According to PET-OMat-S (machine-learned potential), tetragonal AuPd<sub>2</sub>Sn in P4/mmm, No. 123 has a lowest optical phonon at the zone centre (negative if imaginary) of 73.96 cm⁻¹. At the PET-OMat-S (machine-learned potential) level, monoclinic Nb<sub>3</sub>Al<sub>5</sub>As in C2, No. 5 shows a lowest optical phonon at the zone centre (negative if imaginary) of 95.43 cm⁻¹.